DFT (PBEsol) gives rock-salt AsU(001) surface (11.4 Å film) an average nearest-neighbor distance of 2.805 Å, a film thickness measured between the outermost atomic centers of 8.927 Å and a minimum distance between any two atoms of 2.763 Å. v2-sregTM gives Rh<sub>3</sub>Ta<sub>2</sub> (Fdd2) a calculated electronic band gap of 0.00 eV. DFT (PBEsol) gives S substituting for O (site 4 of 4) in MgMn4O8 (C2) (1 in 16) a unit-cell parameter a of 10.23 Å, a b-axis lattice constant of 5.556 Å, a length of lattice vector c of 6.436 Å, a doped-site bond distance d<sub>avg</sub>, averaged over the 4 nearest neighbours of 2.414 Å and an atomic volume change ΔΩ/Ω<sub>0</sub> of 9.707 %. hybrid DFT (HSE06) predicts that a Ni-for-Ge substitution in alpha-quartz GeO<sub>2</sub> (P3<sub>1</sub>21) (11.1% Ni) has a unit-cell parameter a of 5.076 Å, a length of lattice vector c of 5.699 Å, a doped-site bond distance d<sub>avg</sub>, averaged over the 4 nearest neighbours of 1.777 Å and an atomic volume change ΔΩ/Ω<sub>0</sub> of 0.408 %. DFT (LDA) predicts that AlFe<sub>2</sub>(001) surface (I4<sub>1</sub>/amd) (22.3 Å film) has a magnetic moment per atom of 1.35 μB/atom. r2SCAN+SOC gives Ag<sub>2</sub>Au<sub>2</sub>Mg<sub>3</sub> (R-3m) (remark: doubtful: it includes the strain energy of another functional's geometry) an E<sub>f</sub> of -0.39 eV/atom. DFT (r2SCAN) predicts that GeHgSe(110) surface (Pmn2<sub>1</sub>) (9.9 Å film) has a CBM depth below vacuum of 4.26 eV. DFT (r2SCAN) gives a neutral Ba vacancy in Ba2MgPtO6 (Fm-3m) (30-atom cell) a DOS within ~0.4 eV of E<sub>F</sub> of 0.708 states/eV per atom. DFT (PBEsol) predicts that a neutral Pt vacancy (next to 6 Cu and 6 Pt) in Pt3Cu2 (P4/m) (30-atom cell) has a DOS within ~0.4 eV of E<sub>F</sub> of 0.931 states/eV per atom. r2SCAN+D4 gives a Sb-for-Zn substitution (next to 1 Se and 3 Te) in ordered ZnSe<sub>0.5</sub>Te<sub>0.5</sub> (P3m1) (1 in 18) (remark: doubtful) a substitution energy E<sub>sub</sub> of 3.37 eV. DFT (LDA) gives BiInMg<sub>2</sub>(100) surface (Pmmn) (10.5 Å film) a calculated electronic band gap of 0.00 eV. vdW-DF2 predicts that CuGe<sub>2</sub>LaNi (P4/nmm) has a DOS within ~0.2 eV of E<sub>F</sub> of 0.460 states/eV per atom.